Crystal & Case & Theory & Remark & Result \\
\hline
R-type MoSi2N4 bilayer with AbBcBbA BcCaCcB stacking & compressive normal stress of 8 GPa across the layers, letters run bottom to top, capital letters denote anions & rev-vdW-DF2 & not checked against measurements & interlayer spacing between the facing atomic planes 2.576 Å; electrostatic potential step (vacuum above minus below) 357.4 mV; interlayer shear mode of rigid layers 31.7 cm-1; interlayer breathing mode of rigid layers 62.6 cm-1; mean electrostatic potential at the upper layer's atoms minus the lower's 349.2 mV \\
CdI2-type bilayer ZnCl2, parallel layers, stacking AbC BcA & stacking listed bottom to top, anions in uppercase & r2SCAN+rVV10 & - & interlayer spacing between the facing atomic planes 3.097 Å; interlayer breathing mode of rigid layers 37.2 cm-1 \\
bilayer of GaSe-type Ga2SSe (Se-Ga-Ga-S from the bottom) on GaSe in AbbA BccB stacking & stacking notation starts at the bottom, capitals mark anions, common in-plane lattice imposed on the layers & rev-vdW-DF2 & not checked against measurements; sensitive to the choice of valence shells & interlayer spacing between the facing atomic planes 3.235 Å \\
SeMoS/SMoSe bilayer of Janus MoSSe in the AbA BcB configuration & biaxial strain of -2%, stacking sequence read from the bottom up, capital letters denote anions & rev-vdW-DF2 & not checked against measurements; sensitive to the choice of valence shells & interlayer spacing between the facing atomic planes 3.005 Å \\